| formula | space group | functional | formation energy [eV per atom] |
|---|---|---|---|
| Y₂NiCu | #225 | r²SCAN | -0.26 |